Calculated properties

We ran B3LYP-D4/C-PCM on the third transition state in the aqueous cleavage of the Si-Si bond of Si(OH)3-SiH3 (a cluster model of silicon) by water (helped by NH3) (3 further explicit waters, etchant at 1 mol/L, associative path; at this point: H transfer) and found that its length of the Si–Si bond to the leaving group is 4.062 Å and its imaginary-mode frequency νi (magnitude) is 1043 cm-1.

We ran scalar-relativistic ωB97M-V on an isolated pair of neutral Xe and Hf atoms (lowest electronic state found, relative to the separate atoms) (remark: not checked against measurements; lacks spin-orbit coupling, which matters here) and found that its V(r = 3.25 Å) is 0.141 eV and its V(r = 3.5 Å) is 0.071 eV.

We ran rev-vdW-DF2 on Al(N(CH3)2)2Br adsorbed on Al/Sc-terminated Al3Sc(111) and found that its shortest adsorbate-surface Al-Al bond length is 2.71 Å, its nearest surface Sc distance from adsorbate Al is 2.95 Å, its nearest surface Sc distance from adsorbate N is 2.38 Å, its nearest surface Al distance from adsorbate N is 2.10 Å, its internal Al-Br bond length of the adsorbate is 2.33 Å and its longest Al-N bond length in the adsorbate is 1.94 Å.

We ran GGA-PBEsol on L12 Pt3Ga (space group Pm-3m) (r2SCAN structure) (remark: the lattice has imaginary phonons at 295 K in one or more functionals) and found that its Sharvin conductance per unit area through the (001) plane is 0.651 ×10¹⁵ S/m², its Sharvin conductance per unit area through the (110) plane is 0.628 ×10¹⁵ S/m² and its Sharvin conductance per unit area through the (111) plane is 0.647 ×10¹⁵ S/m².

We ran rev-vdW-DF2 on Zr(NEtMe)4 adsorbed on bare Ru(0001) (undissociated, 0.63 molecules/nm²) (remark: the same calculation in r2SCAN+rVV10 missed its lab check) and found that its adsorption energy E_ads (negative = exothermic) is -3.47 eV.

We ran r²SCAN on a cobalt dopant on a silicon site in ordered Ge0.25Si0.75 (space group P-4m2, No. 115) (ordered alloy, 1c site with 4 Si nearest neighbors at an average distance of 2.36 Å) (remark: may be far off, from a poor partition) and found that its Q_Bader(Co), q = +1 is -0.68 e and its Q_Bader(Co), q = 0 is -0.57 e.

We ran r2SCAN+rVV10 on a 3-atom Pt cluster on Si(111), with one H on each top Si atom (lowest form found, including any reaction with the surface) (remark: it reacts with the surface, and a lower structure may well be missing) and found that its shortest Pt-Pt internuclear distance in the cluster is 2.63 Å, its shortest bond length to surface H is 1.56 Å, its net Bader charge of the cluster is -1.81 e, its net Hirshfeld spin moment of the cluster is 0.0 μB and its E_adh, frozen free-cluster reference (positive = bound) is 8.57 eV.

When a substitutional chromium impurity in diamond-cubic Ge (defect conc. 1E20/cm3, q = -1, 3 unpaired e⁻, excl. free-carrier scattering) is calculated with PBEsol (partly with r2SCAN force constants) + T-matrix and Boltzmann transport (remark: the same calculation in r2SCAN missed its lab check on dopants that give free carriers; leaves out scattering by the defect's spin or reorientation; from a small supercell, whose images affect the defect strongly; the host's gap nearly or wholly closes in this functional), the 200 K lattice thermal conductivity is 25.9 W/(m K), the 400 K lattice thermal conductivity is 16.0 W/(m K) and the 600 K lattice thermal conductivity is 11.7 W/(m K).